Compound; Functional; Result
Σ5(310) GB in Mo; r2SCAN (CP2K, on a learned potential's structure); resistance-area product 0.6353 fΩ m²
Σ5(210) GB in Rh with interstitial B at site 1; PET-MAD (a learned potential); "average segregation energy per defect -1.11 eV; grain boundary energy 0.271 J m-2; excess volume per unit area 0.549 Å"